Calculated properties

[PBEsol (partly with r²SCAN force constants) + T-matrix and Boltzmann transport] zinc-blende GaP [F-43m], F on P's site, neutral, F relaxed off the site, like an interstitial beside a vacancy (remark: the same calculation in r2SCAN missed its lab check; rough, as an atom is too loosely held to be harmonic): threshold defect concentration (lowering the lattice thermal conductivity at 300 K by 10%) = 1.3e+18 cm⁻³, threshold defect concentration (lowering the lattice thermal conductivity at 300 K by 50%) = 2.5e+19 cm⁻³
[r²SCAN + T-matrix and Boltzmann transport] BN [F-43m], interstitial Li, charge +1, no free-carrier scattering (remark: this method missed its lab check on dopants that give free carriers; the defect's scattering is probably a little low): threshold defect concentration (lowering the lattice thermal conductivity at 300 K by 10%) = 2.6e+19 cm⁻³, threshold defect concentration (lowering the lattice thermal conductivity at 300 K by 50%) = 4.8e+20 cm⁻³
[r²SCAN + T-matrix and Boltzmann transport] 2H-aluminum nitride, Mn incorporated on the Al sublattice (MnAl), charge -1, 5 unpaired electrons, no free-carrier scattering, averaged over directions (remark: this method missed its lab check on dopants that give free carriers; the defect's scattering is probably a little low; leaves out scattering by the defect's spin or reorientation): threshold defect concentration (lowering the lattice thermal conductivity at 300 K by 10%) = 5.5e+18 cm⁻³, threshold defect concentration (lowering the lattice thermal conductivity at 300 K by 50%) = 9.8e+19 cm⁻³
[HSE06 (partly with r²SCAN force constants) + T-matrix and Boltzmann transport] germanium-I, substitutional C (CGe), neutral (remark: the same calculation in r2SCAN missed its lab check): threshold defect concentration (lowering the lattice thermal conductivity at 300 K by 10%) = 3e+19 cm⁻³, threshold defect concentration (lowering the lattice thermal conductivity at 300 K by 50%) = 6.1e+20 cm⁻³
[PBEsol (partly with r²SCAN force constants) + T-matrix and Boltzmann transport] β-silicon carbide, Ba incorporated on the C sublattice (BaC), charge +4, no free-carrier scattering (remark: the same calculation in r2SCAN missed its lab check on dopants that give free carriers; the defect's scattering is probably a little low; from a small supercell, whose images affect the defect strongly): threshold defect concentration (lowering the lattice thermal conductivity at 300 K by 10%) = 2.2e+18 cm⁻³, threshold defect concentration (lowering the lattice thermal conductivity at 300 K by 50%) = 3.2e+19 cm⁻³
[HSE06 (partly with r²SCAN force constants) + T-matrix and Boltzmann transport] β-gallium oxide [C2/m, monoclinic], Co incorporated on the Ga sublattice (CoGa), octahedral Ga site, neutral, averaged over directions (remark: the same calculation in r2SCAN missed its lab check): threshold defect concentration (lowering the lattice thermal conductivity at 300 K by 10%) = 3.5e+20 cm⁻³
[PBEsol (partly with r²SCAN force constants) + T-matrix and Boltzmann transport] ZnInGaO4 [R3m], vacancy on O's site, ordered model, (1 Ga + 3 In)-coordinated O site, neutral, averaged over directions (remark: the same calculation in r2SCAN missed its lab check; the real, disordered material conducts heat much less well; a lower structure may have been missed; this charge state may not be the stable one): threshold defect concentration (lowering the lattice thermal conductivity at 300 K by 10%) = 1.3e+19 cm⁻³, threshold defect concentration (lowering the lattice thermal conductivity at 300 K by 50%) = 3.8e+20 cm⁻³
[r²SCAN + T-matrix and Boltzmann transport] zinc-blende GeSi [F-43m], Zn on Si's site, ordered model, charge -2, no free-carrier scattering (remark: this method missed its lab check on dopants that give free carriers; the real, disordered material conducts heat much less well): threshold defect concentration (lowering the lattice thermal conductivity at 300 K by 10%) = 4.3e+18 cm⁻³, threshold defect concentration (lowering the lattice thermal conductivity at 300 K by 50%) = 7.9e+19 cm⁻³
[HSE06 (partly with r²SCAN force constants) + T-matrix and Boltzmann transport] sapphire (alumina), Gd incorporated on the Al sublattice (GdAl), neutral, averaged over directions (remark: the same calculation in r2SCAN missed its lab check; may not be converged in the phonon mesh): threshold defect concentration (lowering the lattice thermal conductivity at 300 K by 10%) = 1.3e+19 cm⁻³, threshold defect concentration (lowering the lattice thermal conductivity at 300 K by 50%) = 2.3e+20 cm⁻³
[PBEsol (partly with r²SCAN force constants) + T-matrix and Boltzmann transport] diamond cubic silicon [Fd-3m, cubic], substitutional Y (YSi), charge -1, Y relaxed off the site, no free-carrier scattering (remark: the same calculation in r2SCAN missed its lab check on dopants that give free carriers; from a small supercell, whose images affect the defect strongly; rough, as it relaxed to another structure than r2SCAN's; that move may be an artifact of one k-point; rough, as its distortion may be an artifact of one k-point): threshold defect concentration (lowering the lattice thermal conductivity at 300 K by 10%) = 9.1e+17 cm⁻³, threshold defect concentration (lowering the lattice thermal conductivity at 300 K by 50%) = 2.4e+19 cm⁻³
[r²SCAN + T-matrix and Boltzmann transport] bixbyite In2O3 [Ia-3], Ti on In's site, C2-symmetric In site, charge +1, no free-carrier scattering (remark: this method missed its lab check on dopants that give free carriers; the defect's scattering is probably a little low): threshold defect concentration (lowering the lattice thermal conductivity at 300 K by 10%) = 1.9e+20 cm⁻³
[PBEsol (partly with r²SCAN force constants) + T-matrix and Boltzmann transport] wurtzite gallium nitride, H incorporated on the N sublattice (HN), neutral, H relaxed off the site, like an interstitial beside a vacancy, averaged over directions (remark: the same calculation in r2SCAN missed its lab check; from a small supercell, whose images affect the defect strongly): threshold defect concentration (lowering the lattice thermal conductivity at 300 K by 10%) = 3.3e+18 cm⁻³, threshold defect concentration (lowering the lattice thermal conductivity at 300 K by 50%) = 4.5e+19 cm⁻³